amorphous mixed oxide of indium, gallium and zinc in the atomic proportions 2:1:3, O atom (bonded to 2 In, 1 Ga and 1 Zn; 3.08 Å from the defect) at interstitial H (charge -1; as a hydroxyl; nearest metals Zn at 2.4 Å, Ga at 2.5 Å, In at 2.7 Å, In at 2.7 Å and In at 2.7 Å) by HSE06 on r2SCAN geometries (remark: such values missed their lab check; a learned potential made the glass; metals trap two of the electrons, and in HSE06 such forms are almost never as stable as charge +1; includes a lasting rearrangement of the glass) → electric quadrupole coupling constant C_Q of the O-17 nucleus -2.23 MHz
amorphous mixed oxide of indium, gallium and zinc in the atomic proportions 1:1:4, O atom (bonded to 2 In and 2 Zn at 1.95 to 2.40 Å), quenched structure 3, no defects by LAK on r2SCAN geometries (remark: such values missed their lab check; a learned potential made the glass) → electric quadrupole coupling constant C_Q of the O-17 nucleus -3.18 MHz
amorphous InGaZnO4 of low density (5.24 g/cm³), O atom (neighbours Ga at 1.80 Å (which has 4 O), Ga at 1.94 Å (5 O), Zn at 1.99 Å (3 O); 3.05 Å from the defect) at interstitial H (charge -1; as H on metal; nearest metals Zn at 1.7 Å, Zn at 1.8 Å, Zn at 3.5 Å, Ga at 3.6 Å and In at 3.7 Å) by DFT-r2SCAN (remark: such values missed their lab check; a learned potential made the glass; usually not the lowest form at this charge; includes a lasting rearrangement of the glass; the sign means little, as η is near 1) → electric quadrupole coupling constant C_Q of the O-17 nucleus 4.74 MHz, η_Q 0.91
amorphous In-Ga-Zn oxide (In:Ga:Zn = 2:3:1), O atom (bonded to 1 In, 1 Ga and 1 Zn at 1.85 to 2.07 Å), defect-free, quenched sample 2 by DFT-r2SCAN (remark: such values missed their lab check; a learned potential made the glass) → electric quadrupole coupling constant C_Q of the O-17 nucleus 6.51 MHz, η_Q 0.42
amorphous mixed oxide of indium, gallium and zinc in the atomic proportions 3:1:2, O atom (bonded to 3 In and 1 Zn at 1.93 to 2.30 Å), quenched structure 1, no defects by HSE06 on r2SCAN geometries (remark: such values missed their lab check; a learned potential made the glass; the sign means little, as η is near 1) → electric quadrupole coupling constant C_Q of the O-17 nucleus 2.07 MHz
amorphous mixed oxide of indium, gallium and zinc in the atomic proportions 1:4:1, O atom (bonded to 1 In and 2 Ga; 3.50 Å from the defect) at interstitial H (charge +1; as a hydroxyl; nearest metals Ga at 2.5 Å, Ga at 2.5 Å, Ga at 2.7 Å, Ga at 2.7 Å and Ga at 2.8 Å) by LAK on r2SCAN geometries (remark: such values missed their lab check; a learned potential made the glass) → electric quadrupole coupling constant C_Q of the O-17 nucleus 4.49 MHz
amorphous mixed oxide of indium, gallium and zinc in the atomic proportions 10:1:1, O atom (bonded to 3 In and 1 Ga; 3.72 Å from the defect) at interstitial H (charge -1; as a hydroxyl; nearest metals In at 2.6 Å, Ga at 2.6 Å, Ga at 2.8 Å, In at 2.8 Å and In at 3.1 Å) by HSE06 on r2SCAN geometries (remark: such values missed their lab check; a learned potential made the glass; it may ionize in a larger cell; metals trap two of the electrons, and in HSE06 such forms are almost never as stable as charge +1; includes a lasting rearrangement of the glass) → electric quadrupole coupling constant C_Q of the O-17 nucleus 2.23 MHz
amorphous mixed oxide of indium, gallium and zinc in the atomic proportions 2:1:2, O atom (bonded to 1 In and 2 Ga at 1.83 to 2.37 Å), quenched structure 3, no defects by DFT-r2SCAN (remark: such values missed their lab check; a learned potential made the glass) → electric quadrupole coupling constant C_Q of the O-17 nucleus 5.59 MHz, η_Q 0.12
amorphous oxide of In and Ga in the atomic ratio 1:2, O atom (bonded to 2 In and 1 Ga; 3.95 Å from the defect) at interstitial H (charge +1; as a hydroxyl; nearest metals Ga at 2.3 Å, In at 2.5 Å, In at 2.5 Å, Ga at 2.7 Å and Ga at 2.9 Å) by LAK on r2SCAN geometries (remark: such values missed their lab check; a learned potential made the glass) → electric quadrupole coupling constant C_Q of the O-17 nucleus 2.92 MHz
amorphous oxide of In and Zn in the atomic ratio 1:5, O atom (bonded to 4 Zn; 3.00 Å from the defect) (the lower in coupling of 2 such) at interstitial H (charge -1; as a hydroxyl; nearest metals Zn at 2.3 Å, Zn at 2.3 Å, In at 2.5 Å, Zn at 2.6 Å and Zn at 2.6 Å) by LAK on r2SCAN geometries (remark: such values missed their lab check; a learned potential made the glass; it may ionize in a larger cell; metals trap two of the electrons, and in HSE06 such forms are almost never as stable as charge +1; includes a lasting rearrangement of the glass) → electric quadrupole coupling constant C_Q of the O-17 nucleus 0.74 MHz
amorphous mixed oxide of indium, gallium and zinc in the atomic proportions 2:1:1, O atom (bonded to 3 In and 1 Ga; 3.03 Å from the defect) at interstitial H (charge -1; as H on metal; nearest metals Ga at 1.5 Å, In at 2.3 Å, In at 2.9 Å, In at 3.1 Å and In at 3.3 Å) by LAK on r2SCAN geometries (remark: such values missed their lab check; a learned potential made the glass; usually not the lowest form at this charge; includes a lasting rearrangement of the glass) → electric quadrupole coupling constant C_Q of the O-17 nucleus 3.86 MHz
amorphous mixed oxide of indium, gallium and zinc in the atomic proportions 1:3:2, O atom (bonded to 2 Ga and 1 Zn at 1.84 to 1.92 Å) (the higher in coupling of 2 such), quenched structure 5, no defects by HSE06 on r2SCAN geometries (remark: such values missed their lab check; a learned potential made the glass) → electric quadrupole coupling constant C_Q of the O-17 nucleus 4.98 MHz